First-principles data

Crystal; Symmetry; System; Functional; Remark; Highest-frequency Γ mode without LO–TO splitting [cm⁻¹]
rhombohedral SnSiO₄; No. 166; -; rigid-ion Morse (force field); without LO-TO splitting; 1100
monoclinic Hg₄TeSSe₂; No. 6; -; Stillinger-Weber (force field); without LO-TO splitting; 325
orthorhombic SrZrGa₂Pb₂; No. 38; -; PET-OMat-S (machine-learned potential); without LO-TO splitting; 176
tetragonal CsRbF₂; No. 123; -; PET-MAD-S 1.6 (machine-learned potential); without LO-TO splitting; 180
SrTaP2Cl; Ima2; -; PET-OMAD-S (machine-learned potential); without LO-TO splitting; 537
hexagonal La₄MgOS₆; No. 186; -; PET-OMat-S (machine-learned potential); without LO-TO splitting; 360
tetragonal NbCrN; No. 129; (001)-plane biaxial strain: -0.5%; DFT-r2SCAN; without LO-TO splitting; 582
HfTe2; P-3m1; -2% biaxial strain in the (0001) plane; PBE+D3(BJ); without LO-TO splitting; 189
NbMo2N3; P-6m2; -; PET-MAD-S 1.6 (machine-learned potential); without LO-TO splitting; 550
monoclinic In₃Al₃P₄As₂; No. 8; -; PET-OMAD-S (machine-learned potential); without LO-TO splitting; 415
trigonal Co₉Cu₅; No. 156; -; PET-OMat-S (machine-learned potential); without LO-TO splitting; 296
tetragonal SrCaTi₂O₆; No. 121; under +3% shear between [100] and [001]; rigid-ion Morse (force field); without LO-TO splitting; 880